Relaxed structures from a DFT study of Sb on Ge's site in Ge4SeS3 (P-1)

They can include metastable forms and reference structures, such as a clean host or a free molecule. Learned potentials proposed many of the starting structures, and made any amorphous part.

A periodic cell (Ge31S24SbSe8, net moment 1 μB), relaxed in DD-RSH-CAM:
64
Lattice="2.3529 -11.3034 -0.0003 -11.5463 -0.0593 -0.0006 -3.515 2.8268 -10.6645" pbc="T T T"
Ge -6.882 -7.445 -9.385
Ge -1.071 -7.408 -9.432
Ge -10.304 -4.645 -9.36
Ge -8.048 -1.764 -9.435
Ge -2.264 -1.738 -9.43
Ge -11.478 1.028 -9.38
Ge -5.702 1.045 -9.382
Ge -4.531 -4.603 -9.302
S -9.257 -7.852 -9.081
S -3.459 -7.827 -9.104
S -12.699 -5.045 -9.073
S -6.924 -5.014 -9.057
S -10.416 -2.219 -9.083
S -4.641 -2.192 -9.081
S -13.867 0.616 -9.089
S -8.093 0.653 -9.084
S -9.777 -5.043 -6.995
S -3.989 -5.011 -6.972
S -10.949 0.619 -7.023
S -5.181 0.65 -7.027
Se -6.37 -7.796 -6.903
Se -0.602 -7.773 -6.916
Se -7.548 -2.142 -6.938
Se -1.765 -2.118 -6.933
Ge -9.633 -7.443 -6.692
Ge -3.849 -7.416 -6.705
Ge -7.415 -4.671 -6.689
Ge -1.611 -4.648 -6.705
Ge -10.797 -1.778 -6.714
Ge -5.04 -1.742 -6.708
Ge -8.573 0.975 -6.702
Ge -2.802 1.006 -6.707
Ge -9.889 -9.551 -4.005
Ge -4.198 -9.496 -4.004
Ge -7.693 -6.777 -3.982
Ge -1.918 -6.709 -3.996
Ge -11.077 -3.903 -3.962
Ge -5.307 -3.856 -3.963
Ge -8.858 -1.12 -3.97
Ge -3.05 -1.106 -4.007
Se -12.093 -0.779 -3.755
Se -6.342 -0.725 -3.76
S -7.523 -9.177 -3.678
S -1.794 -9.12 -3.713
Se -10.936 -6.436 -3.734
Se -5.168 -6.385 -3.736
S -8.713 -3.522 -3.657
S -2.935 -3.496 -3.641
S -4.606 -9.182 -1.621
S 1.246 -9.172 -1.58
S -8.073 -6.349 -1.596
S -2.302 -6.348 -1.598
S -5.796 -3.518 -1.595
S -0.002 -3.516 -1.587
S -9.244 -0.688 -1.594
S -3.467 -0.695 -1.596
Ge -7.034 -9.569 -1.31
Ge -8.187 -3.933 -1.304
Ge -2.39 -3.921 -1.285
Ge -5.875 -1.103 -1.258
Sb -1.283 -9.49 -1.235
Ge -10.436 -6.786 -1.238
Ge -4.687 -6.766 -1.246
Ge -11.609 -1.145 -1.244

A periodic cell (Ge31S24SbSe8, charge -1), relaxed in DD-RSH-CAM with forces of up to 0.12 eV/Å left:
64
Lattice="2.3529 -11.3034 -0.0003 -11.5463 -0.0593 -0.0006 -3.515 2.8268 -10.6645" pbc="T T T"
Ge -6.855 -7.447 -9.465
Ge -1.07 -7.45 -9.424
Ge -10.312 -4.675 -9.378
Ge -8.042 -1.808 -9.439
Ge -2.24 -1.805 -9.447
Ge -11.478 1.003 -9.415
Ge -5.704 1.012 -9.397
Ge -4.556 -4.629 -9.194
S -9.242 -7.878 -9.101
S -3.436 -7.883 -9.067
S -12.705 -5.081 -9.068
S -10.414 -2.249 -9.081
S -13.861 0.563 -9.1
S -8.093 0.614 -9.083
S -6.931 -5.012 -9.022
S -4.627 -2.249 -9.037
S -9.796 -5.072 -7.006
S -10.944 0.595 -7.042
S -5.15 0.611 -7.029
Se -6.354 -7.818 -6.95
Se -0.573 -7.81 -6.924
S -3.963 -5.054 -6.926
Se -7.544 -2.161 -6.933
Se -1.75 -2.148 -6.935
Ge -9.607 -7.478 -6.723
Ge -3.839 -7.479 -6.697
Ge -7.443 -4.691 -6.663
Ge -1.568 -4.669 -6.697
Ge -10.793 -1.799 -6.71
Ge -5.032 -1.767 -6.666
Ge -8.579 0.962 -6.711
Ge -2.774 0.959 -6.728
Ge -7.709 -6.775 -3.954
Ge -2.001 -6.638 -4.049
Ge -5.317 -3.865 -3.996
Ge -9.86 -9.581 -3.922
Ge -4.162 -9.501 -3.93
Ge -11.097 -3.911 -3.927
Ge -8.837 -1.139 -3.914
Ge -3.09 -1.088 -3.875
Se -5.184 -6.403 -3.846
Se -12.079 -0.814 -3.771
S -7.494 -9.201 -3.704
S -1.789 -9.032 -3.711
Se -11.012 -6.447 -3.736
S -2.941 -3.514 -3.739
Se -6.305 -0.732 -3.725
S -8.722 -3.546 -3.636
S -2.488 -6.227 -1.69
S -4.636 -9.122 -1.595
S -7.971 -6.392 -1.628
S -5.762 -3.566 -1.623
S -0.076 -3.515 -1.585
S -9.252 -0.695 -1.57
S 1.418 -9.283 -1.52
S -3.357 -0.864 -1.549
Ge -2.522 -3.762 -1.367
Ge -7.043 -9.565 -1.334
Sb -1.117 -8.865 -1.259
Ge 0.855 -6.871 -1.265
Ge -4.844 -6.682 -1.345
Ge -8.136 -4.047 -1.312
Ge -11.637 -1.142 -1.274
Ge -5.675 -1.141 -1.243

A periodic cell (Ge31S24SbSe8, charge +3), relaxed in DD-RSH-CAM:
64
Lattice="2.3529 -11.3034 -0.0003 -11.5463 -0.0593 -0.0006 -3.515 2.8268 -10.6645" pbc="T T T"
Ge -2.318 -1.686 -9.602
Ge -8.104 -1.729 -9.474
Ge -12.52 -7.462 -9.395
Ge -6.96 -7.372 -9.35
Ge -11.455 1.023 -9.361
Ge -5.76 1.005 -9.379
Ge -10.279 -4.62 -9.325
Ge -4.632 -4.526 -9.221
S -4.677 -2.163 -9.155
S -3.432 -7.825 -9.103
S -10.449 -2.196 -9.069
S -13.885 0.623 -9.12
S -8.133 0.706 -9.1
S -9.283 -7.847 -9.043
S -12.67 -5.069 -9.019
S -6.969 -4.943 -9.006
S -5.199 0.682 -7.06
S -9.803 -5.03 -6.962
S -4.021 -4.957 -6.986
Se -1.714 -2.199 -6.968
Se -7.593 -2.077 -6.966
S -10.962 0.623 -7.005
Se -0.621 -7.847 -6.879
Se -6.444 -7.735 -6.905
Ge -5.107 -1.7 -6.755
Ge -2.823 0.949 -6.79
Ge -1.604 -4.723 -6.699
Ge -10.723 -1.765 -6.692
Ge -8.604 1.017 -6.711
Ge -9.649 -7.435 -6.647
Ge -3.96 -7.347 -6.641
Ge -7.456 -4.604 -6.615
Ge -2.754 -1.461 -4.658
Ge -7.754 -6.755 -3.969
Ge -11.032 -3.86 -3.956
Ge -5.222 -3.889 -3.986
Ge -8.96 -1.068 -4.033
Ge -9.95 -9.559 -3.901
Ge -2.061 -6.321 -3.945
Ge -3.854 -9.555 -3.847
Se -11.065 -6.388 -3.761
Se -12.05 -0.787 -3.763
Se -6.463 -0.719 -3.813
Se -5.236 -6.402 -3.75
S -2.749 -3.832 -3.717
S -8.684 -3.466 -3.703
S -7.575 -9.149 -3.634
S -1.53 -10.048 -3.276
S -3.668 -0.385 -1.998
S -4.581 -9.182 -1.583
S -8.106 -6.273 -1.612
S -5.736 -3.456 -1.642
S -9.275 -0.678 -1.63
S -2.312 -6.393 -1.543
S 0.079 -3.534 -1.532
S 1.346 -9.049 -1.422
Ge -8.149 -3.86 -1.362
Ge -6.991 -9.573 -1.302
Ge -10.446 -6.66 -1.274
Ge -6.029 -1.057 -1.338
Ge -4.709 -6.766 -1.243
Ge -2.31 -3.979 -1.237
Ge -11.608 -1.161 -1.227
Sb -0.975 -9.493 -0.597
